Calculated properties

* monoclinic Cl6 Mn1 Ru1 (C2/m): r²SCAN+rVV10 crystallographic density D<sub>x</sub> 3.369 g/cm3, average nearest-neighbor distance ⟨d<sub>NN</sub>⟩ 2.346 Å, unit cell dimension a 6.039 Å, b lattice parameter 10.57 Å, unit-cell edge length c 6.019 Å, interaxial angle β in the conventional cell 108.9 °
* LaNd2SnO (P4/mmm): GGA-PBEsol crystallographic density D<sub>x</sub> 7.925 g/cm3, average nearest-neighbor distance ⟨d<sub>NN</sub>⟩ 2.644 Å, unit cell dimension a 4.859 Å, unit-cell edge length c 4.989 Å, mean bond length between the Nd site and its 2 nearest neighbours 2.429 Å
* monoclinic Al2 Ge2 Se1 Te1 (P2/m): r²SCAN+rVV10 crystallographic density D<sub>x</sub> 4.278 g/cm3, average nearest-neighbor distance ⟨d<sub>NN</sub>⟩ 2.479 Å, unit cell dimension a 6.839 Å, b lattice parameter 3.963 Å, unit-cell edge length c 11.89 Å, interaxial angle β in the conventional cell 102.2 °
* trigonal Hg2 S2 Sn1 Te1 (P3m1): r2SCAN meta-GGA crystallographic density D<sub>x</sub> 8.107 g/cm3, average nearest-neighbor distance ⟨d<sub>NN</sub>⟩ 2.845 Å, unit cell dimension a 4.112 Å, unit-cell edge length c 9.954 Å, mean bond length between the Hg site and its 6 nearest neighbours 2.885 Å